Within PBEsol + SOC, MoPd2Au [P4/mmm, no. 123] is found to have a phonon cutoff energy of 29 meV. Within PBEsol + SOC, BaPt3Cu2 [P6/mmm] is found to have a phonon cutoff energy of 32 meV. Within r2SCAN meta-GGA, eta2-CuAl [C2/m, no. 12] is found to have a phonon cutoff energy of 50 meV. Within r2SCAN meta-GGA, NdCuSi [P6_3/mmc, no. 194] is found to have a phonon cutoff energy of 41 meV. C15 ZrMo2 [Fd-3m] was studied in r2SCAN meta-GGA, where its phonon cutoff energy equals 40 meV. La5BiTe4 [I4/mmm, no. 139] was studied in PBEsol + SOC, where its phonon cutoff energy equals 19 meV. Within PBEsol + SOC, RhPtZn2 [Fm-3m, no. 225] is found to have a phonon cutoff energy of 31 meV. Within r2SCAN meta-GGA, CoNi3Si8 [Pm-3m, no. 221] is found to have a phonon cutoff energy of 56 meV. ScAu3 [Pmmn, no. 59] was studied in r2SCAN meta-GGA, where its phonon cutoff energy equals 27 meV. Sc2Ga2Te [R-3m, no. 166] was studied in PBEsol + SOC, where its phonon cutoff energy equals 34 meV. Within r2SCAN meta-GGA, Sc3SiSe2 [C2/c, no. 15] is found to have a phonon cutoff energy of 44 meV. Within PBEsol on HSE06 bands + SOC, hole carriers in geikielite (MgTiO3) (remark: At their thermal speed the carriers would travel less than 0.5 nm between collisions, so transport in bands, which the calculation assumes, doesn't hold) is found to have a phonon cutoff energy of 104 meV.